Calculated properties

Task: estimate the r²SCAN result for Ti3CO2 (space group Fddd, #70).
Answer: L* value 86, CIE 1976 a* coordinate -1, CIELAB yellow-blue coordinate b* 9 and colour coordinate C* (CIELAB) 9